r2SCAN+rVV10 predicts that ScCdNi4 (F-43m) has a formation energy of -0.35 eV/atom.
r2SCAN gives MgLi2SiTe4 (I-42m) (-2% uniaxial strain along [100]) (remark: without LO-TO splitting) a highest zone-center phonon frequency of 385 cm-1.
TASK predicts that BaCdPH (P63mc) has a theoretical smallest direct gap of 2.291 eV.
PET-OMat-S (machine-learned potential) predicts that MgYPt4 (F-43m) (on the lattice of MgYNi4) has a lowest optical phonon at the zone centre (negative if imaginary) of -62.17 cm⁻¹.
AM05 gives HfSnGe2O8 (Pmmm) a mean electron effective mass of 0.28 m_e.
r2SCAN gives TiNb2WN4 (Pmm2) a density of states within about 0.2 eV of the Fermi level of 0.171 states/eV per atom.
rVV10 gives Hf2PtS3Se3 (P3m1) a lowest optical phonon at the zone centre (negative if imaginary) of 20.67 cm⁻¹.
LDA gives Au5Ag (P2/m) a density of states within about 0.4 eV of the Fermi level of 0.286 states/eV per atom.
HSE06 gives Pt6InGe (P4/mmm) a volume of 15.5 Å³/atom.
PBEsol predicts that Sc2S2Te (Immm) (+4.5% biaxial strain in the (100) plane) has an energy relative to the unstrained cell of 34.15 meV/atom and a mean in-plane stress, positive in tension of 4.604 GPa.
SevenNet-0 (machine-learned potential) gives Cs3AgTe (P63/m) (-1.5% uniaxial strain along [0001]) (remark: without LO-TO splitting) a highest zone-center phonon frequency of 197 cm-1.
r2SCAN gives beta-tin (I41/amd) (-0.5% uniaxial strain along [001]) (remark: without LO-TO splitting) a highest zone-center phonon frequency of 126 cm-1. Experiment gives Sn (β-Sn, I41/amd) a highest zone-centre phonon of 126.6 cm⁻¹ (Γ5 mode, zero-pressure value of fit to pressure data, Raman spectroscopy).
PBEsol gives Zr4NiCu (P4/mmm) a volume of 18.3 Å³/atom.
WC gives BeMg3Te3S (Cm) (remark: doubtful: it includes the strain energy of another functional's geometry) a formation energy of -0.83 eV/atom.
PET-OMAD-S (machine-learned potential) predicts that Al2BAs3 (P3m1) (+0.5% uniaxial strain along [0001]) has a mean lattice thermal conductivity at 300 K of 29.12 W/(m K), a lattice thermal conductivity across the c axis at 300 K of 31.39 W/(m K), a lattice thermal conductivity along the c axis at 300 K of 24.58 W/(m K) and a mean lattice thermal conductivity at 300 K with a single isotope of each element of 29.29 W/(m K).
GAM gives Hf2CN (P4/nmm) a formation energy of -0.74 eV/atom.